Task: estimate the r2SCAN result for LaTa3N6 [P21/m].
Answer: energy of formation -1.32 eV/atom